DFT results

transition-state theory on optB88-vdW//r2SCAN+rVV10 (no better than guessing on published processes) predicts that the initial uptake of tricarbonyl(trimethylenemethane)ruthenium after the inhibitor butanethiol (100 Pa; a layer with a one-molecule gap in each cell wherever it stays) on (100) face of Cu2O with 5.6 bridging OH groups per square nanometer, as a model of natively oxidized copper, against amorphous SiO2 with 4.1 OH groups per square nanometer (precursor partial pressure 10 Pa) (remark: r2SCAN+rVV10 missed its lab check on sticking probabilities; first steps on ideal surfaces, not a film's selectivity; one patch of a glass that a learned potential made; the reference surface relaxed to a lower form; the slab has a lower form; this approach missed its lab check on selectivity; uptake on oxidised Cu may be too low) has a log10 of the uptake rate on oxidised Cu over that on SiO2 (150 °C) of -41.0.